When negative charge carriers (e⁻) in Ca4Sb2Te [I-42d] is calculated with HSE06 + spin-orbit coupling, the Seebeck coefficient at 900 K and a carrier concentration of 1e+18 cm⁻³ is -792 μV/K, the Seebeck coefficient at 900 K and a carrier concentration of 1e+19 cm⁻³ is -594 μV/K, the Seebeck coefficient at 900 K and a carrier concentration of 1e+20 cm⁻³ is -396 μV/K and the Seebeck coefficient at 900 K and a carrier concentration of 1e+21 cm⁻³ is -202 μV/K.

We ran HSE06 + spin-orbit coupling on valence-band holes in BaYAgTeSe2 [Cmcm] and found that its Seebeck coefficient at 900 K and a carrier concentration of 1e+18 cm⁻³ is 592 μV/K, its Seebeck coefficient at 900 K and a carrier concentration of 1e+19 cm⁻³ is 395 μV/K, its Seebeck coefficient at 900 K and a carrier concentration of 1e+20 cm⁻³ is 209 μV/K and its Seebeck coefficient at 900 K and a carrier concentration of 1e+21 cm⁻³ is 71 μV/K.